Br3ClGe2La4 (Cm, monoclinic); r2SCAN+D3(BJ); mean La-site bond distance (CN = 6): 3.062 Å